DFT results

formula  symmetry  theory  result
Ti2MoNi9  P4/mmm  r2SCAN meta-GGA  resistivity times mean free path along worst axis 52.8 ×10⁻¹⁶ Ω m²; spin polarisation of current 10 %
PbTh₂N₂  I4/mmm  r2SCAN meta-GGA  permittivity at 633 nm (ε1) 6.2; permittivity at 633 nm (ε2) 1.2